Relaxed structures from a DFT study of Si on Al's site at the As core of the 30° Shockley partial in AlAs (F-43m)

They can include metastable forms and reference structures, such as a clean host or a free molecule. Learned potentials proposed many of the starting structures, and made any amorphous part.

The defect in the dipole's cell (Al287As288Si, charge -3), relaxed in r2SCAN:
576
Lattice="21.4726 -19.6914 0.9582 20.3661 19.6914 -0.876 0 0 16.0645" pbc="T T T"
As 12.515 9.411 -0.37
Al 28.778 10.26 -0.317
As 17.22 6.139 -0.205
As 24.193 6.139 -0.175
Al 19.542 6.955 -0.171
Al 26.503 6.962 -0.231
As 19.523 9.415 -0.182
As 26.474 9.417 -0.234
Al 14.849 10.225 -0.249
Al 21.845 10.239 -0.177
As 14.876 12.692 -0.222
Al 24.177 13.531 -0.171
Al 24.259 3.682 -0.121
As 21.856 12.697 -0.136
Al 17.21 13.51 -0.145
As 17.269 15.969 -0.052
As 24.233 15.982 -0.073
Al 19.606 16.806 -0.023
Al 12.96 -2.869 0.236
Al 26.904 -2.866 0.222
As 29.342 -6.961 0.389
Al 10.715 -6.199 0.423
As 10.657 -3.752 0.413
As 31.688 -3.6 0.373
Al 31.669 -6.089 0.478
As 8.405 -6.994 0.588
Al 6.179 -2.814 0.732
Al 34.043 -2.819 0.832
Al 4.021 0.402 1.002
As 6.293 -0.396 1.088
As 41.23 -0.423 1.101
Al 38.949 0.414 1.149
As 34.201 -0.373 1.234
As 4.257 2.867 1.248
Al 6.651 3.585 1.384
As 6.676 6.08 1.433
Al 34.542 3.757 1.48
As 34.584 6.206 1.509
As 32.233 3.026 1.636
Al 9.011 6.904 1.573
Al 11.345 10.255 1.615
As 11.412 2.755 1.698
As 13.7 6.111 1.713
Al 29.956 7.02 1.655
As 29.942 9.462 1.671
Al 13.728 3.633 1.788
Al 27.722 3.689 1.828
As 20.717 6.14 1.842
As 27.665 6.149 1.77
Al 16.027 6.939 1.79
Al 23.033 6.962 1.833
As 16.022 9.406 1.769
As 23.008 9.42 1.826
Al 18.351 10.228 1.824
Al 25.325 10.248 1.785
As 25.328 12.705 1.822
As 9.457 -0.69 1.85
As 30.074 -0.431 1.918
As 18.467 2.866 1.884
As 25.421 2.86 1.892
Al 20.778 3.681 1.898
As 18.37 12.69 1.862
Al 20.697 13.517 1.881
Al 23.077 16.819 1.947
As 16.318 -0.413 2.013
As 23.254 -0.424 2.031
Al 11.658 0.287 2.036
Al 18.608 0.408 2.01
Al 25.557 0.402 2.001
As 20.748 15.974 1.971
As 18.751 -16.813 2.22
Al 21.076 -15.99 2.194
Al 21.139 -6.15 2.244
As 14.141 -3.707 2.224
As 21.077 -3.692 2.165
Al 16.432 -2.866 2.159
Al 23.394 -2.88 2.177
As 21.146 -13.526 2.261
Al 16.53 -12.685 2.307
Al 23.478 -12.717 2.283
As 23.495 -10.252 2.294
As 16.533 -10.23 2.32
Al 18.848 -9.419 2.282
As 18.823 -6.962 2.251
As 25.815 -6.988 2.305
Al 14.187 -6.156 2.301
As 28.094 -3.696 2.271
Al 30.416 -2.834 2.308
Al 32.204 0.673 2.304
Al 25.831 -9.456 2.351
Al 11.899 -9.445 2.421
As 11.89 -7.006 2.404
Al 28.141 -6.158 2.372
Si 9.582 -2.922 2.401
As 30.499 -10.295 2.48
As 32.838 -6.951 2.518
Al 7.284 -6.177 2.624
Al 35.182 -6.161 2.733
As 7.336 -3.718 2.701
As 35.235 -3.698 2.822
Al 37.591 -2.886 2.922
As 2.82 -0.415 2.985
Al 0.543 0.417 3.046
As 37.797 -0.43 3.136
Al 35.502 0.375 3.228
Al 7.692 0.221 3.284
As 7.853 2.734 3.403
As 35.658 2.859 3.449
Al 33.431 7.018 3.534
As 10.19 6.06 3.607
As 12.516 9.412 3.645
Al 10.196 3.559 3.659
Al 31.141 3.834 3.676
As 31.103 6.267 3.662
Al 12.509 6.928 3.699
Al 28.783 10.256 3.7
As 14.961 2.859 3.825
As 28.887 2.863 3.824
As 17.221 6.139 3.811
As 24.195 6.14 3.839
Al 19.542 6.954 3.844
Al 26.504 6.969 3.783
As 19.523 9.413 3.832
As 26.475 9.422 3.783
Al 14.848 10.231 3.766
Al 21.845 10.237 3.839
As 14.871 12.7 3.795
Al 24.176 13.525 3.849
As 21.95 2.859 3.916
Al 17.276 3.679 3.874
Al 24.255 3.681 3.893
As 21.855 12.693 3.877
Al 17.206 13.513 3.873
As 24.23 15.974 3.918
As 19.78 -0.415 4.032
As 26.687 -0.423 4.042
Al 15.148 0.405 4.007
Al 22.08 0.401 4.024
Al 28.989 0.384 3.962
As 17.261 15.974 3.971
Al 19.599 16.808 3.993
As 12.88 -0.429 4.062
As 22.225 -16.811 4.194
Al 17.598 -15.993 4.241
Al 24.577 -16.004 4.218
As 17.596 -3.688 4.178
As 24.575 -3.705 4.209
Al 12.975 -2.87 4.215
Al 19.901 -2.87 4.16
Al 26.895 -2.873 4.246
As 17.669 -13.527 4.302
As 24.637 -13.535 4.292
Al 19.989 -12.708 4.274
As 20.004 -10.245 4.289
Al 15.373 -9.414 4.335
Al 22.328 -9.433 4.296
As 15.349 -6.964 4.309
As 22.309 -6.972 4.263
Al 24.635 -6.166 4.295
Al 17.656 -6.143 4.255
Al 26.991 -12.766 4.385
As 27.007 -10.282 4.374
As 13.062 -10.23 4.421
As 29.344 -6.96 4.405
Al 10.718 -6.205 4.409
As 10.685 -3.755 4.356
As 31.7 -3.593 4.385
Al 29.336 -9.446 4.465
Al 31.672 -6.086 4.492
As 8.407 -6.994 4.619
Al 34.078 -2.851 4.835
Al 6.174 -2.823 4.792
Al 32.269 0.674 4.893
Al 3.998 0.4 5.01
As 41.206 -0.419 5.119
As 6.248 -0.418 5.154
Al 38.915 0.412 5.181
As 34.401 -0.441 5.269
As 4.264 2.862 5.262
Al 6.667 3.563 5.399
As 6.681 6.066 5.443
Al 34.563 3.762 5.477
As 34.592 6.21 5.521
Al 9.012 6.902 5.587
Al 11.345 10.254 5.63
As 11.442 2.798 5.719
As 32.274 3.005 5.656
As 13.71 6.13 5.729
Al 29.952 7.032 5.688
As 29.941 9.472 5.698
As 9.416 -0.517 5.753
Al 13.747 3.658 5.808
Al 27.714 3.694 5.817
As 27.662 6.155 5.784
Al 16.035 6.949 5.806
Al 23.031 6.957 5.848
As 16.027 9.414 5.783
As 23.002 9.413 5.842
Al 18.354 10.23 5.838
Al 25.317 10.238 5.804
As 25.314 12.688 5.842
As 18.466 2.864 5.9
As 25.414 2.862 5.905
Al 20.778 3.678 5.916
As 20.715 6.137 5.858
As 18.373 12.69 5.875
Al 20.699 13.517 5.894
As 16.319 -0.413 6.034
As 30.267 -0.364 5.962
Al 11.633 0.331 6.04
Al 18.61 0.407 6.028
Al 25.526 0.403 6.028
As 20.754 15.973 5.978
Al 23.084 16.816 5.954
As 23.233 -0.427 6.053
As 18.742 -16.814 6.237
Al 21.071 -15.991 6.209
As 14.117 -3.7 6.237
As 21.073 -3.693 6.184
Al 16.414 -2.867 6.172
Al 23.389 -2.882 6.195
As 21.144 -13.526 6.277
Al 16.534 -12.681 6.322
Al 23.477 -12.716 6.296
As 16.533 -10.227 6.338
As 23.497 -10.249 6.309
Al 18.848 -9.417 6.298
As 18.821 -6.961 6.269
As 25.824 -6.979 6.319
Al 21.137 -6.15 6.261
Al 14.179 -6.147 6.316
As 28.119 -3.674 6.284
Al 30.447 -2.797 6.321
Al 25.834 -9.45 6.365
Al 11.894 -9.424 6.438
As 11.878 -6.981 6.418
Al 28.152 -6.143 6.387
Al 9.532 -2.83 6.393
As 30.499 -10.298 6.495
As 32.835 -6.951 6.534
Al 7.257 -6.162 6.654
As 7.267 -3.734 6.748
Al 35.178 -6.16 6.758
As 35.222 -3.697 6.862
Al 37.576 -2.878 6.946
As 2.812 -0.416 6.997
Al 0.542 0.417 7.054
As 37.747 -0.417 7.184
Al 7.746 0.246 7.328
Al 35.453 0.44 7.309
As 7.849 2.759 7.441
As 35.656 2.9 7.476
Al 33.429 7.01 7.547
As 10.191 6.072 7.625
Al 10.197 3.573 7.674
Al 31.118 3.768 7.668
As 31.112 6.218 7.668
Al 12.511 6.935 7.715
As 12.518 9.417 7.661
Al 28.779 10.273 7.719
As 14.963 2.862 7.843
As 28.852 2.887 7.831
As 17.221 6.141 7.828
Al 26.504 6.964 7.802
As 19.521 9.413 7.85
As 26.476 9.419 7.8
Al 14.851 10.229 7.782
As 14.877 12.694 7.809
Al 29.021 0.436 7.914
As 21.952 2.858 7.935
Al 17.277 3.679 7.892
Al 24.259 3.682 7.911
As 24.194 6.139 7.857
Al 19.542 6.954 7.861
Al 21.841 10.235 7.855
As 21.847 12.691 7.895
Al 17.211 13.511 7.885
Al 24.166 13.523 7.865
As 24.196 15.972 7.948
As 26.721 -0.414 8.03
Al 15.13 0.404 8.021
Al 22.074 0.4 8.048
As 17.27 15.97 7.977
Al 19.606 16.806 8.003
As 12.86 -0.427 8.065
As 19.775 -0.416 8.054
As 22.225 -16.811 8.206
Al 24.577 -16.002 8.226
As 17.586 -3.688 8.192
As 24.581 -3.699 8.223
Al 12.954 -2.873 8.247
Al 19.893 -2.872 8.176
Al 17.604 -15.984 8.262
As 17.67 -13.519 8.32
As 24.637 -13.534 8.304
Al 19.991 -12.704 8.29
As 20.006 -10.241 8.305
Al 22.33 -9.43 8.311
As 15.341 -6.962 8.325
As 22.311 -6.968 8.278
Al 24.638 -6.161 8.309
Al 17.649 -6.142 8.272
Al 26.903 -2.866 8.254
Al 26.991 -12.764 8.39
As 27.006 -10.281 8.385
As 13.055 -10.232 8.434
Al 15.367 -9.414 8.352
As 29.342 -6.962 8.42
Al 10.717 -6.162 8.436
As 10.685 -3.736 8.381
As 31.689 -3.6 8.405
Al 29.335 -9.446 8.479
Al 31.67 -6.089 8.51
As 8.409 -6.983 8.633
Al 6.14 -2.849 8.797
Al 34.044 -2.82 8.865
Al 3.976 0.413 9.024
As 6.219 -0.424 9.131
As 41.224 -0.423 9.128
Al 38.945 0.414 9.179
As 34.203 -0.374 9.266
As 4.256 2.872 9.278
Al 6.653 3.601 9.414
Al 34.541 3.759 9.513
As 6.674 6.093 9.459
As 34.583 6.21 9.543
Al 9.012 6.911 9.603
Al 11.347 10.258 9.647
As 11.44 2.803 9.733
As 32.234 3.026 9.668
As 13.71 6.132 9.746
Al 29.956 7.025 9.688
As 29.942 9.466 9.704
As 9.405 -0.516 9.767
Al 13.746 3.66 9.823
As 27.666 6.151 9.803
Al 16.035 6.95 9.823
As 16.025 9.415 9.802
Al 25.316 10.24 9.817
As 30.075 -0.43 9.95
As 18.465 2.865 9.917
As 25.421 2.861 9.925
Al 20.777 3.679 9.931
Al 27.722 3.69 9.86
As 20.715 6.137 9.875
Al 23.029 6.957 9.865
As 23.001 9.413 9.858
Al 18.352 10.231 9.856
As 18.368 12.692 9.895
As 25.312 12.689 9.855
Al 20.694 13.516 9.913
As 16.308 -0.412 10.049
Al 11.622 0.337 10.047
Al 18.6 0.408 10.045
Al 25.557 0.402 10.034
As 20.738 15.973 10.003
Al 23.063 16.816 9.979
As 23.254 -0.424 10.064
Al 21.074 -15.989 10.223
As 21.072 -3.692 10.199
Al 16.415 -2.866 10.194
Al 23.39 -2.881 10.209
As 18.749 -16.813 10.251
As 21.145 -13.525 10.291
Al 16.529 -12.682 10.34
Al 23.477 -12.715 10.31
As 23.495 -10.25 10.324
Al 18.846 -9.417 10.314
As 18.82 -6.96 10.284
As 25.816 -6.986 10.334
Al 14.174 -6.142 10.335
Al 21.137 -6.15 10.276
As 14.124 -3.695 10.26
As 28.095 -3.695 10.303
Al 30.417 -2.833 10.34
Al 32.205 0.673 10.337
As 16.53 -10.227 10.353
Al 25.831 -9.454 10.377
As 11.875 -6.98 10.435
Al 28.142 -6.158 10.404
Al 9.541 -2.841 10.404
As 30.5 -10.29 10.511
Al 11.892 -9.42 10.454
As 32.84 -6.948 10.55
Al 7.255 -6.16 10.663
Al 35.183 -6.159 10.766
As 7.266 -3.732 10.754
As 35.238 -3.697 10.855
Al 37.595 -2.885 10.955
As 2.796 -0.413 11.015
Al 0.525 0.418 11.078
As 37.799 -0.429 11.17
Al 7.637 0.278 11.212
Al 35.504 0.375 11.261
As 7.83 2.775 11.442
As 35.659 2.859 11.48
As 10.188 6.07 11.641
Al 33.428 7.027 11.566
Al 10.189 3.57 11.684
Al 31.142 3.835 11.708
As 31.103 6.268 11.693
Al 12.509 6.933 11.731
As 12.517 9.417 11.678
Al 28.782 10.266 11.73
As 17.221 6.139 11.844
Al 26.504 6.969 11.815
As 26.476 9.422 11.814
Al 14.849 10.234 11.799
As 14.872 12.702 11.828
As 14.961 2.861 11.859
As 21.949 2.858 11.949
As 28.887 2.864 11.857
Al 17.275 3.678 11.908
Al 24.254 3.681 11.925
As 24.195 6.139 11.872
Al 19.541 6.953 11.877
As 19.521 9.412 11.865
Al 21.841 10.234 11.871
As 21.848 12.69 11.91
Al 17.207 13.515 11.907
Al 24.166 13.523 11.877
Al 15.117 0.402 12.035
Al 28.99 0.385 11.994
As 17.263 15.975 12.006
As 24.197 15.972 11.963
Al 19.602 16.809 12.031
As 12.842 -0.427 12.081
As 19.777 -0.416 12.064
As 26.688 -0.423 12.074
Al 22.078 0.4 12.057
As 22.219 -16.81 12.224
Al 24.569 -15.997 12.243
As 17.586 -3.687 12.213
As 24.575 -3.706 12.24
Al 19.893 -2.871 12.194
Al 17.598 -15.993 12.273
As 17.67 -13.526 12.333
As 24.635 -13.53 12.321
Al 19.99 -12.708 12.305
As 20.005 -10.245 12.32
Al 22.329 -9.434 12.327
As 15.342 -6.958 12.34
As 22.309 -6.972 12.294
Al 24.636 -6.167 12.327
Al 17.65 -6.141 12.288
Al 12.945 -2.873 12.263
Al 26.895 -2.873 12.277
Al 26.985 -12.75 12.408
As 27.005 -10.27 12.402
Al 15.369 -9.409 12.368
As 29.346 -6.958 12.437
As 10.674 -3.728 12.426
As 31.702 -3.592 12.417
As 13.057 -10.218 12.453
Al 29.337 -9.442 12.497
Al 10.714 -6.156 12.451
Al 31.674 -6.084 12.525
As 8.409 -6.987 12.643
Al 6.144 -2.856 12.795
Al 34.08 -2.851 12.868
Al 32.271 0.673 12.926
Al 3.964 0.419 13.035
As 6.208 -0.421 13.086
As 41.207 -0.418 13.161
Al 38.915 0.412 13.218
As 34.403 -0.441 13.302
As 4.25 2.875 13.292
Al 6.641 3.616 13.418
Al 34.564 3.762 13.508
As 6.67 6.103 13.472
As 34.593 6.21 13.55
Al 9.011 6.907 13.62
As 11.436 2.802 13.744
As 32.275 3.005 13.688
Al 29.952 7.032 13.719
As 29.94 9.471 13.726
Al 11.346 10.256 13.664
As 9.405 -0.514 13.843
Al 13.743 3.659 13.837
Al 27.714 3.694 13.849
As 13.708 6.131 13.762
As 27.662 6.154 13.816
Al 16.034 6.949 13.838
As 16.026 9.414 13.816
Al 25.316 10.238 13.833
As 18.464 2.863 13.934
As 25.414 2.862 13.937
Al 20.777 3.677 13.949
As 20.715 6.136 13.891
Al 23.03 6.956 13.88
As 23.001 9.412 13.874
Al 18.354 10.23 13.872
As 18.373 12.69 13.909
As 25.312 12.688 13.87
Al 20.7 13.518 13.929
As 30.268 -0.364 13.994
As 20.756 15.974 14.021
Al 23.086 16.817 14.002
As 16.309 -0.414 14.058
As 23.233 -0.428 14.084
Al 11.615 0.338 14.072
Al 18.603 0.406 14.057
Al 25.526 0.403 14.06
Al 21.07 -15.991 14.242
As 21.074 -3.694 14.214
Al 16.408 -2.867 14.213
Al 23.389 -2.883 14.226
As 18.741 -16.814 14.269
As 21.144 -13.526 14.309
Al 23.477 -12.715 14.329
As 23.498 -10.248 14.342
Al 18.849 -9.418 14.329
As 18.822 -6.962 14.298
Al 21.138 -6.151 14.292
As 14.108 -3.698 14.282
As 28.12 -3.674 14.316
Al 16.535 -12.681 14.353
As 16.534 -10.227 14.367
Al 25.834 -9.449 14.398
As 25.824 -6.978 14.352
Al 14.176 -6.145 14.353
Al 28.152 -6.143 14.42
Al 9.521 -2.825 14.441
Al 30.447 -2.797 14.353
As 30.499 -10.293 14.529
Al 11.891 -9.417 14.474
As 11.872 -6.971 14.455
As 32.836 -6.95 14.568
Al 7.253 -6.163 14.669
Al 35.178 -6.16 14.792
As 7.26 -3.733 14.763
As 35.223 -3.696 14.896
Al 37.576 -2.877 14.981
As 2.827 -0.414 15.042
Al 7.541 0.302 15.141
Al 0.551 0.416 15.094
As 37.748 -0.417 15.22
Al 35.454 0.439 15.342
As 7.814 2.782 15.441
As 35.656 2.9 15.507
Al 33.43 7.004 15.576
Al 10.18 3.557 15.694
Al 31.118 3.767 15.7
As 10.184 6.06 15.659
As 31.112 6.216 15.699
Al 12.505 6.926 15.748
Al 29.021 0.435 15.946
As 14.958 2.857 15.873
As 28.852 2.886 15.863
Al 17.273 3.678 15.924
As 21.953 2.858 15.967
As 12.861 -0.433 16.091
As 19.775 -0.417 16.082
As 26.721 -0.414 16.062
Al 15.135 0.399 16.052
Al 22.074 0.4 16.078
As 22.224 -16.811 16.241
As 17.594 -3.691 16.223
Al 19.899 -2.872 16.207
Al 17.605 -15.984 16.295
Al 24.573 -16 16.265
As 24.636 -13.533 16.34
Al 19.992 -12.705 16.323
As 20.007 -10.242 16.337
Al 22.331 -9.432 16.344
As 22.312 -6.969 16.31
Al 24.639 -6.163 16.343
Al 17.654 -6.145 16.303
As 24.582 -3.7 16.254
As 17.671 -13.52 16.352
Al 26.988 -12.76 16.433
As 27.005 -10.278 16.422
Al 15.37 -9.419 16.382
As 15.346 -6.968 16.353
As 13.059 -10.239 16.461
Al 29.335 -9.445 16.514
